orthorhombic Ba1 Ca1 Pt1 Si3 [Fmmm] by r2SCAN => ρλ figure of merit along the worst transport axis 63.2 ×10⁻¹⁶ Ω m²
Ba5Si2N6 [C2/m] by r2SCAN shifted to the HSE06 gap => calculated absorption edge offset above E_g 0.36 eV, lowest photon energy with direct absorption coefficient α_dir ≥ 10 μm⁻¹ 3.24 eV, optical absorption coefficient for vertical transitions at a wavelength of 589 nm 0.031 per μm, ideal solar conversion efficiency of a 0.5 micron thick PV cell without phonon-assisted absorption 14.4 %
BaCrS3 [Pnma] by r2SCAN => 5p-projected electron count per Ba site in the occupied bands 6.0, occupied Ba 5p band center relative to the Fermi level -12.57 eV, 3d-projected electron count per Cr site in the occupied bands 4.8, occupied Cr 3d band center relative to the Fermi level -2.48 eV, 3p-projected electron count per S site in the occupied bands 4.8, occupied S 3p band center relative to the Fermi level -2.56 eV
monoclinic Ce2 Hf1 N6 Sr3 [C2/m] by HSE06 => calculated band-gap energy 1.88 eV